We ran r²SCAN on Sc,F-codoped monoclinic Hf0.5Zr0.5O2 (P21/c) with Sc on 3.12% of cation sites and F on 1.56% of anion sites (stress-free, one quasi-random Zr16Hf15ScO63F cell) (remark: not checked against measurements) and found that its E − E_Pca2_1 is -54.5 meV per formula unit.
We ran binary-encounter-Bethe (BEB) theory on Hartree-Fock orbitals with an ωB97M-V threshold on gaseous GaF3(PMe3) (name: trifluoro(trimethylphosphine)gallium) (remark: this method missed its lab check) and found that its peak value of the total electron ionisation cross-section Q_ion is 15.7 Å².
We ran r2SCAN+rVV10 on a single Pt atom adsorbed on Al(111) at a biaxial strain of −1.5% (remark: this method missed its lab check on metal adatoms) and found that its adatom binding energy relative to the free atom (negative = bound) is -6.334 eV.
We ran rev-vdW-DF2 on solid Fe(C8H7F3NOS)2 (C8H7F3NOS has SMILES Cc1nc(C=C([O-])C(F)(F)F)sc1C) (molecular crystal, space group C2/c, 4 formula units per primitive cell) (remark: this method missed its lab check on differences between like compounds) and found that its ΔZPE of sublimation is -4.3 kJ/mol.